DFT results

| Formula | Case | Theory | Remark | Minimum F-Ir distance [Å] | net atomic charge of the F solute from Bader analysis [e] | Increase in normal expansion over the pure, solute-free grain boundary [Å] |
|---|---|---|---|---|---|---|
| F at the Σ = 9 (221)[1-10] symmetric tilt grain boundary in fcc Ir | substitutional (Ir replaced), solute loading 4.51 atoms per nm² | DFT-r2SCAN | the solute changed the boundary's structure | 2.06 | -0.66 | -0.19 |